Simulation summary

Q: What does DFT (LDA) give for orthorhombic Li₂ZrGeN₂O₂ (#25) (remark: doubtful: it includes the strain energy of another functional's geometry)?
A: The ΔH_mix relative to LiGeNO (Pmmn) and LiZrNO (Pmmn) is 119.6 meV per atom.